First-principles data

Formula & Space group & Case & Functional & Remark & Result \\
\hline
(100)-oriented NiO with a clean surface & - & reaction Ni* + 2 CH3COOH(g) → Ni vacancy holding 2 H + Ni(CH3COO)2(g) at a top Ni atom (originally bonded to 5 O), 1.38 nm² slab cell & rev-vdW-DF2//r2SCAN+rVV10 & r2SCAN+rVV10 missed its lab check on which materials etch; a structure isn't fully relaxed; another spin state is close in energy & overall reaction energy per atom removed 0.12 eV \\
W interstitial in a-Ru50Zr50 & - & optimized from starting points in the largest free-volume pockets, avg. over sites & r²SCAN & a learned potential made the glass & Bader charge of W (at the easiest hop's saddle) -0.26 e; Bader volume of W (at the easiest hop's saddle) 20.4 Å³; magnetic moment of W (at the easiest hop's saddle) 0.0 μB; distance from W to its nearest atom (at the easiest hop's saddle) 2.38 Å \\
bare r-TiO2(110) (r = rutile) & - & etch step *OH + *OH → *O + H2O(g) (H2O forming from OH and a neighbouring OH; once the site has reacted with 2 HF), 1.15 nm² slab cell & rev-vdW-DF2//r2SCAN+rVV10 & not checked against measurements; sensitive to the slab's thickness; the initial surface may have a lower form & activation barrier 1.22 eV; reverse barrier (from the adsorbed products) 0.82 eV \\
Ru(0001), with a full layer of H in fcc hollows & - & reaction HfCp(NMe2)3 → C11H22HfN3* + H* (by C-H scission; HfCp(NMe2)3 = (cyclopentadienyl)tris(dimethylamido)hafnium), 1.01 nm² cell & optB88-vdW//r2SCAN+rVV10 & r2SCAN+rVV10 missed its lab check on barriers & transition-state energy (relative to the separated reactants) 0.20 eV \\
cluster of 6 In atoms on Si(111) terminated by a single H on each top Si atom & - & - & r2SCAN+rVV10 & this method missed its lab check; reactions weren't searched for, so a lower one may exist & energy of a form that breaks surface bonds, relative to the lowest intact form 0.02 eV \\
S substituting for W at the coincidence interface of tetragonal WSi2(110) with Ti-terminated TiN(111) & - & one solute atom per 0.71 nm², matched at 4:9 surface cells, rotated by 0.2°, TiN strained by 1.2% and 0.4% & RPBE & the same calculation in r2SCAN missed its lab check; an idealized interface, with no sites tried inside the TiN; the conductor would break within itself first & Rice-Wang change in the work of separation per solute atom (negative if embrittling) (solute on the TiN fracture surface) -4.11 eV \\
indium gallium zinc oxide & P2/m & V_In, cation-ordered structure, In site coordinated by 6 O, average distance 2.19 Å, total magnetic moment 2 μB for q = -1 and 1 μB for q = -2 & r2SCAN + one-dimensional multiphonon theory with HSE06 coupling & one charge is never the lowest (negative U); from an extrapolated curve; near or past the s-wave limit, so it only shows fast capture; such values missed their lab check badly, and real capture can be far faster & direct multiphonon capture cross-section at 300 K (hole capture at charge -2) 4e-14 cm² \\
the reaction RhH(PF3)* → Rh(PF3)* + H* on Rh(111) & - & - & harmonic transition-state theory on r2SCAN+rVV10//rev-vdW-DF2 & the same calculation in rev-vdW-DF2 missed its lab check on barriers; a ligand is bound by another atom than usual; the slab's lower magnetic state isn't used & log10 of the forward rate constant in s⁻¹ (200 °C) 9.9; log10 of the forward rate constant in s⁻¹ (300 °C) 10.5; log10 of the forward rate constant in s⁻¹ (400 °C) 11.0 \\
HF adsorbed on GaAs(100)-(2×2), ending in As-S pairs & - & associative (non-dissociative) adsorption at 0.78 nm⁻² & HSE06-D3//r2SCAN+rVV10 & not checked against measurements & adsorption energy (negative if bound) -0.34 eV \\
gas-phase ZnF(NH2) fragmentation yielding ZnF and NH2 & - & - & CCSD(T)//ωB97X-D3(BJ) & not checked against measurements & bond dissociation energy at 0 K 3.62 eV \\
dissociative electron ionisation of an isolated CF3CF=CHF molecule into H⁺, neutral CF3CFCF and 2 outgoing electrons & - & parent molecule: (Z)-1,2,3,3,3-pentafluoropropene & B2GP-PLYP-D3(BJ)//ωB97X-D3(BJ) & this method's mean absolute error is over its lab check's limit & thermochemical threshold energy at 0 K 18.49 eV \\
isolated system of one neutral beryllium atom and one neutral platinum atom & - & pair energy minus the sum of the isolated-atom energies, lowest state found & scalar-relativistic CCSD(T) & not checked against measurements; lacks spin-orbit coupling, which matters here & interaction energy (1.3 Å apart) 5.103 eV; interaction energy (1.4 Å apart) 1.372 eV; interaction energy (1.5 Å apart) -0.939 eV; interaction energy (1.6 Å apart) -2.311 eV \\